First-principles data

Si₅₂N₅₆H₁₆ supercell representing Si-rich amorphous SiN:H with 13 at% H, reaction Si-H + H2 → Si-H + H2 of one molecule with one Si-H bond, at one 1.49 Å bond picked for a low transition state, with the attacked Si bonded to 1 H, 2 N and 1 Si, and the leaving H to 1 Si, at the transition state by r2SCAN+rVV10 (remark: the glass is a bond-switching model; other bonds change too) => Bader effective charge of the Si being attacked 2.39 e, net Bader charge on the departing H -0.48 e, Bader charge on the attacking H atom of the molecule -0.35 e, Bader effective charge of the H atom that undergoes transfer 0.09 e
a-HfSiO₄, reaction Si-O + NH3 → Si-NH2 + H-O of one molecule with one Si-O bond, reactant complex at one typical site, bond length 1.59 Å, attacked Si bound to 4 O, leaving O bound to 1 Si and 1 Hf with a bond angle of 157° by r2SCAN+rVV10 (remark: a learned potential made the glass; other bonds change too) => Bader effective charge of the Si being attacked 3.24 e, net Bader charge on the departing O -1.49 e, Bader charge of the molecule-derived N -1.31 e, Bader effective charge of the H atom that undergoes transfer 0.45 e
organosilicate glass (SiCOH) with 25% of its bridges as Si-CH₂-Si (Si₃₂C₁₆O₄₈H₃₂ model), reaction Si-C + HBr → Si-Br + H-C of one molecule with one Si-C bond, reactant complex at a single typical site: bond length 1.85 Å, Si under attack with 2 O and 2 C neighbors, departing C with 2 H and 2 Si neighbors at 110°, 110° and 111° to the bond by r2SCAN+rVV10 (remark: the glass is a bond-switching model) => Bader effective charge of the Si being attacked 3.03 e, net Bader charge on the departing C -1.44 e, Bader charge of the molecule-derived Br -0.16 e, Bader effective charge of the H atom that undergoes transfer 0.18 e
hydrogenated amorphous silicon, with 10% H (modelled as H12Si108), reaction Si-Si + CH3OH → Si-OCH3 + H-Si of one molecule with one Si-Si bond, at one 2.29 Å bond picked as typical, with the attacked Si bonded to 2 H and 2 Si, and the leaving Si to 4 Si at angles of 101°, 103° and 132° to the bond, before the molecule comes by r2SCAN+rVV10 (remark: a learned potential made the glass) => Bader effective charge of the Si being attacked 1.22 e, net Bader charge on the departing Si -0.15 e
a-Hf₂Si₂O₅N₂, reaction Si-N + H2 → Si-H + H-N of one molecule with one Si-N bond, at one 1.71 Å bond picked for a low transition state, with the attacked Si bonded to 2 O and 2 N, and the leaving N to 1 Si and 3 Hf at angles of 84°, 123° and 134° to the bond, in the product by r2SCAN+rVV10 (remark: a learned potential made the glass; other bonds change too; the attacked bond doesn't fully break) => Bader effective charge of the Si being attacked 3.13 e, net Bader charge on the departing N -1.73 e, Bader charge on the attacking H atom of the molecule -0.69 e, Bader effective charge of the H atom that undergoes transfer 0.40 e
carbon-doped oxide (SiCOH) with one CH3 per Si (amorphous Si₂₂C₂₂O₃₃H₆₆ model), reaction Si-O + CH3OH → Si-OCH3 + H-O of one molecule with one Si-O bond, at one 1.64 Å bond picked for a low transition state, with the attacked Si bonded to 3 O and 1 C, and the leaving O to 2 Si at an angle of 127° to the bond, before the molecule comes by r2SCAN+rVV10 (remark: the glass is a bond-switching model) => Bader effective charge of the Si being attacked 3.14 e, net Bader charge on the departing O -1.64 e
a-Si₄O₅N₂, reaction Si-O + HBr → Si-Br + H-O of one molecule with one Si-O bond, typical bond of 1.61 Å prior to the molecule's approach, Si under attack bonded to 3 O and 1 N, departing O bonded to 2 Si, making 149° with the bond by r2SCAN+rVV10 (remark: a learned potential made the glass) => Bader effective charge of the Si being attacked 3.23 e, net Bader charge on the departing O -1.64 e
amorphous ZrSiO4, reaction Si-O + H2 → Si-H + H-O of one molecule with one Si-O bond, at one 1.67 Å bond picked for a low product, with the attacked Si bonded to 4 O, and the leaving O to 1 Si and 2 Zr at angles of 98° and 105° to the bond, in the product by r2SCAN+rVV10 (remark: a learned potential made the glass) => Bader effective charge of the Si being attacked 3.08 e, net Bader charge on the departing O -1.32 e, Bader charge on the attacking H atom of the molecule -0.65 e, Bader effective charge of the H atom that undergoes transfer 0.65 e